## Zr2Nb2WC5 [R-3m]
PET-OMat-S (machine-learned potential) results
ΔEf: -0.54 eV per atom

## W4Se7Te [Cm]
GFN1-xTB (tight binding) results
remark: doubtful
me*: 0.57 mₑ